formula	case	functional	remark	reaction energy to the adsorbed products [eV]
clean Cu(111) surface	reaction C4H7O2* → C3H7* + CO2 at a full inhibitor layer of butanoic acid (bound by nPrCOOH → C4H7O2* + ½ H2; 6.1 per nm²), supercell area of 1.48 nm²	RPBE//r²SCAN+rVV10	r2SCAN+rVV10 missed its lab check on layers' densities and losses; the gaseous product is hardly bound there	3.03